DFT results

formula	symmetry	case	method	remark	result
c-boron nitride	-	C_{N}, charge 0, spin 1/2, about C3v symmetry, nucleus: B with 4 N at 1.56 to 1.57 Å, 2.91 Å from the atom with the most spin, mean of 3 alike	r²SCAN on HSE06 geometries	-	quadrupole coupling eQVzz/h of ¹¹B 0.10 MHz; net spin on the atom (in its Voronoi cell) -0.003 electrons
4H-carborundum	-	O_{i}–B_{Si} pair, 4H polytype, charge 0, spin 1/2, on the hexagonal site of Si, about C1 symmetry, nucleus: B with 1 O at 1.38 Å and 2 C at 1.59 Å, part of the defect, 2.59 Å from the atom with the most spin	r²SCAN on HSE06 geometries	-	quadrupole coupling eQVzz/h of ¹¹B 4.29 MHz; net spin on the atom (in its Voronoi cell) 0.016 electrons
β-Si3N4	P63/m	B on Si's site next to P on Si's site, charge +1, spin 1/2, about C1 symmetry, nucleus: B with 4 N at 1.56 to 1.71 Å, part of the defect, 1.71 Å from the atom with the most spin	r²SCAN on HSE06 geometries	the sign means little, as η is near 1	quadrupole coupling eQVzz/h of ¹¹B -1.01 MHz